First-principles data

crystal, system, method, remark, log10(k_∞/cm³ molecule⁻¹ s⁻¹) at 100 °C, log10(k_∞/cm³ molecule⁻¹ s⁻¹) at 200 °C, log10(k_∞/cm³ molecule⁻¹ s⁻¹) at 300 °C, log10(k_∞/cm³ molecule⁻¹ s⁻¹) at 400 °C
vapor-phase ligand metathesis of TaF5 with BBr3 giving TaBrF4 and BBr2F, -, transition-state theory with Eckart tunneling on ωB97M-V//ωB97X-D3(BJ), "not checked against measurements; part of the path wasn't followed, so the barrier may be higher; overstated, as the saddle lies below the reactants", -13.4, -13.7, -13.9, -14.0
gas-phase abstraction reaction of RhCl(CO)2 with GeH3 to give Rh(CO)2 and GeH3Cl, -, transition-state theory with Eckart tunneling on PBE0-D3(BJ)//ωB97X-D3(BJ), "not checked against measurements; in ωB97M-V at 300 °C it's limited by collisions, so only an upper bound; overstated, as the saddle lies below the reactants", -9.5, -9.5, -9.4, -9.4
vapor-phase ligand metathesis of SnCl4 with SiH(CH3)3 giving SnHCl3 and SiCl(CH3)3, -, transition-state theory with Eckart tunneling on ωB97M-V//ωB97X-D3(BJ), not checked against measurements, -30.0, -26.7, -24.5, -23.0
gas-phase proton-transfer reaction SiCl(CH3)3 + PH3 → CH3SiCl(CH3)PH2 + CH4, -, transition-state theory with Eckart tunneling on CCSD(T)//ωB97X-D3(BJ), the same calculation in ωB97M-V missed its lab check on rates, -53.2, -44.9, -39.4, -35.5
gas-phase ligand exchange via proton transfer PtF6 + CH3C(O)OH → Pt(CH3C(O)O)F5 + HF, -, transition-state theory with Eckart tunneling on PW6B95-D3(BJ)//ωB97X-D3(BJ), "the same calculation in ωB97M-V missed its lab check on rates; overstated, as the saddle lies below the reactants; strong spin-orbit coupling is left out", -12.6, -12.5, -12.5, -12.4
gas-phase ligand exchange via proton transfer ZrCl4 + CH3C(O)OH → Zr(CH3C(O)O)Cl3 + HCl, -, transition-state theory with Eckart tunneling on PW6B95-D3(BJ)//ωB97X-D3(BJ), the same calculation in ωB97M-V missed its lab check on rates, -15.2, -15.0, -14.9, -14.7
the gas-phase ligand exchange Ta(N(CH3)2)5 + Si2H6 → TaH(N(CH3)2)4 + CH3N(CH3)SiH2SiH3, -, transition-state theory with Eckart tunneling on PW6B95-D3(BJ)//ωB97X-D3(BJ), not checked against measurements, -20.9, -19.8, -19.1, -18.6
reaction Ni(acac)2 + HCOOH → Ni(HCOO)(acac) + Hacac in the gas phase, "Hacac: acetylacetone (enol), acac: acetylacetonate", transition-state theory with Eckart tunneling on PW6B95-D3(BJ)//ωB97X-D3(BJ) (ωB97X-V for some structures), "the same calculation in ωB97M-V missed its lab check on rates; a ground state's spin is unsure; overstated, as the saddle lies below the reactants; another path may be far faster", -16.4, -16.1, -15.9, -15.7